DFT results

formula, space group, system, theory, remark, result
YLuO3, Ia-3, substitutionally disordered alloy, r²SCAN, -, "mixing enthalpy ΔH_mix 3.0 meV per atom; ΔH_mix/[x(1 − x)] 0.030 eV per shared site; mass density 7.19 g/cm³; deviation from Vegard's law, (V − V_Vegard)/V_Vegard 0.0 %"
RuxCr1−xSi (x = 0.25), P2_13, substitutionally disordered alloy, r²SCAN, -, "mixing enthalpy ΔH_mix -6.6 meV per atom; ΔH_mix/[x(1 − x)] -0.070 eV per shared site; mass density 6.11 g/cm³; deviation from Vegard's law, (V − V_Vegard)/V_Vegard 0.3 %"
Si1−xGex (x = 0.5), Fd-3m, substitutionally disordered alloy, r²SCAN, -, "mixing enthalpy ΔH_mix 9.4 meV per atom; ΔH_mix/[x(1 − x)] 0.038 eV per shared site; mass density 3.91 g/cm³; deviation from Vegard's law, (V − V_Vegard)/V_Vegard -0.5 %"
AlxMo1−xP (x = 0.938), F-43m, substitutionally disordered alloy, r²SCAN, -, "mixing enthalpy ΔH_mix 36.3 meV per atom; ΔH_mix/[x(1 − x)] 1.237 eV per shared site; mass density 2.51 g/cm³; deviation from Vegard's law, (V − V_Vegard)/V_Vegard 0.4 %"
SnSe0.25Te0.75, Pnma, random alloy, r2SCAN+rVV10, -, "mixing enthalpy ΔH_mix 8.0 meV per atom; ΔH_mix/[x(1 − x)] 0.085 eV per shared site; mass density 6.26 g/cm³; deviation from Vegard's law, (V − V_Vegard)/V_Vegard 0.6 %"
IrAl1.5Mg1.5, P6_3/mmc, substitutionally disordered alloy, r²SCAN, -, "mixing enthalpy ΔH_mix -45.2 meV per atom; ΔH_mix/[x(1 − x)] -0.241 eV per shared site; mass density 6.67 g/cm³; deviation from Vegard's law, (V − V_Vegard)/V_Vegard -0.2 %"
YNiSb1−xBix (x = 0.514), F-43m, substitutionally disordered alloy, r²SCAN, -, "mixing enthalpy ΔH_mix 1.1 meV per atom; ΔH_mix/[x(1 − x)] 0.013 eV per shared site; mass density 7.99 g/cm³; deviation from Vegard's law, (V − V_Vegard)/V_Vegard 0.0 %"
TaNbO5, C2/c, substitutionally disordered alloy, r²SCAN, -, "mixing enthalpy ΔH_mix 1.1 meV per atom; ΔH_mix/[x(1 − x)] 0.016 eV per shared site; mass density 6.98 g/cm³; deviation from Vegard's law, (V − V_Vegard)/V_Vegard 0.0 %"
ZnGe0.125Si0.875P2, I-42d, random alloy, r²SCAN, -, "mixing enthalpy ΔH_mix 0.5 meV per atom; ΔH_mix/[x(1 − x)] 0.020 eV per shared site; mass density 3.51 g/cm³; deviation from Vegard's law, (V − V_Vegard)/V_Vegard 0.0 %"
YGe1−xCox (x = 0.5), Cmcm, substitutionally disordered alloy, r²SCAN, -, "mixing enthalpy ΔH_mix 30.4 meV per atom; ΔH_mix/[x(1 − x)] 0.243 eV per shared site; total spin moment per atom 0.00 Bohr magnetons per atom; mass density 5.82 g/cm³; deviation from Vegard's law, (V − V_Vegard)/V_Vegard 1.3 %"
GexMg1−xTe (x = 0.756), R3m, substitutionally disordered alloy, r2SCAN+rVV10, -, "mixing enthalpy ΔH_mix 23.5 meV per atom; ΔH_mix/[x(1 − x)] 0.255 eV per shared site; mass density 5.83 g/cm³; deviation from Vegard's law, (V − V_Vegard)/V_Vegard -0.2 %"
Ag3Sn0.25Sb0.75, Pmmn, substitutionally disordered alloy, r²SCAN, -, "mixing enthalpy ΔH_mix 0.1 meV per atom; ΔH_mix/[x(1 − x)] 0.001 eV per shared site; mass density 9.56 g/cm³; deviation from Vegard's law, (V − V_Vegard)/V_Vegard 0.0 %"
(ScxGd1−x)2O3 (x = 0.875), Ia-3, substitutionally disordered alloy, r²SCAN, -, "mixing enthalpy ΔH_mix 21.0 meV per atom; ΔH_mix/[x(1 − x)] 0.481 eV per shared site; total spin moment per atom 0.00 Bohr magnetons per atom; mass density 4.47 g/cm³; deviation from Vegard's law, (V − V_Vegard)/V_Vegard 0.1 %"
SnSe1−xTex (x = 0.375), Pnma, substitutionally disordered alloy, r2SCAN+rVV10, -, "mixing enthalpy ΔH_mix 11.3 meV per atom; ΔH_mix/[x(1 − x)] 0.097 eV per shared site; mass density 6.13 g/cm³; deviation from Vegard's law, (V − V_Vegard)/V_Vegard 0.8 %"
(InxLa1−x)2O3 (x = 0.75), Ia-3, substitutionally disordered alloy, r²SCAN, -, "mixing enthalpy ΔH_mix 69.4 meV per atom; ΔH_mix/[x(1 − x)] 0.926 eV per shared site; mass density 6.72 g/cm³; deviation from Vegard's law, (V − V_Vegard)/V_Vegard 0.0 %"
Cu2ZnSiSeS3, Pmn2_1, substitutionally disordered alloy, r²SCAN, -, "mixing enthalpy ΔH_mix 6.5 meV per atom; ΔH_mix/[x(1 − x)] 0.070 eV per shared site; mass density 4.40 g/cm³; deviation from Vegard's law, (V − V_Vegard)/V_Vegard -0.1 %"
MgxCu1−xO (x = 0.938), Fm-3m, substitutionally disordered alloy, r²SCAN, -, "mixing enthalpy ΔH_mix 7.1 meV per atom; ΔH_mix/[x(1 − x)] 0.243 eV per shared site; mass density 3.81 g/cm³; deviation from Vegard's law, (V − V_Vegard)/V_Vegard 0.2 %"
Hf1.25Sc3.75Ge4, Pnma, substitutionally disordered alloy, r²SCAN, -, "mixing enthalpy ΔH_mix 12.3 meV per atom; ΔH_mix/[x(1 − x)] 0.118 eV per shared site; mass density 6.44 g/cm³; deviation from Vegard's law, (V − V_Vegard)/V_Vegard 0.2 %"
ZnxMn1−xS (x = 0.5), F-43m, substitutionally disordered alloy, r²SCAN, -, "mixing enthalpy ΔH_mix 15.1 meV per atom; ΔH_mix/[x(1 − x)] 0.121 eV per shared site; mass density 3.73 g/cm³; deviation from Vegard's law, (V − V_Vegard)/V_Vegard 0.5 %"
CuRh2S3Se, Fd-3m, substitutionally disordered alloy, r²SCAN, -, "mixing enthalpy ΔH_mix 8.4 meV per atom; ΔH_mix/[x(1 − x)] 0.079 eV per shared site; mass density 6.04 g/cm³; deviation from Vegard's law, (V − V_Vegard)/V_Vegard -0.1 %"
Ru0.5Fe0.5Al6, Cmcm, random alloy, r²SCAN, -, "mixing enthalpy ΔH_mix 1.9 meV per atom; ΔH_mix/[x(1 − x)] 0.054 eV per shared site; mass density 3.78 g/cm³; deviation from Vegard's law, (V − V_Vegard)/V_Vegard 0.1 %"
AgAl(Te1−xSx)2 (x = 0.25), I-42d, substitutionally disordered alloy, r2SCAN+rVV10, -, "mixing enthalpy ΔH_mix 27.2 meV per atom; ΔH_mix/[x(1 − x)] 0.290 eV per shared site; mass density 5.15 g/cm³; deviation from Vegard's law, (V − V_Vegard)/V_Vegard -0.4 %"
GexRh1−xSe (x = 0.625), Pnma, substitutionally disordered alloy, r2SCAN+rVV10, "The cell didn't keep the structure that is given, since its atoms moved up to 0.9 Å from their sites, so its values are those of a distorted form", "mixing enthalpy ΔH_mix 4.0 meV per atom; ΔH_mix/[x(1 − x)] 0.034 eV per shared site; total spin moment per atom 0.00 Bohr magnetons per atom; mass density 6.72 g/cm³; deviation from Vegard's law, (V − V_Vegard)/V_Vegard -5.4 %"
TixV1−xO2 (x = 0.938), Pbca, substitutionally disordered alloy, r²SCAN, -, "mixing enthalpy ΔH_mix 2.7 meV per atom; ΔH_mix/[x(1 − x)] 0.140 eV per shared site; total spin moment per atom 0.02 Bohr magnetons per atom; mass density 4.14 g/cm³; deviation from Vegard's law, (V − V_Vegard)/V_Vegard 0.1 %"